DFT results

With r2SCAN, we obtain for LuAgGe (lutetium silver germanide) (P-62m, hexagonal) a net magnetic moment μ of 0.00 μB/atom.
With r2SCAN+U, we obtain for PtVO4 (platinum vanadium oxide) (Cmmm, orthorhombic) a formation energy per atom of -1.62 eV atom⁻¹.